Simulation summary

| Compound | Space group | Case | Functional | Remark | Energy of substitution [eV] |
|---|---|---|---|---|---|
| potassium tritelluride (K2Te3) | No. 62 | Cs substituting for K (Cs_K), 1-in-24 replacement | DFT (PBEsol) | doubtful: it relaxed to a cell whose proportions differ from the given one's by over 8% | -0.1 |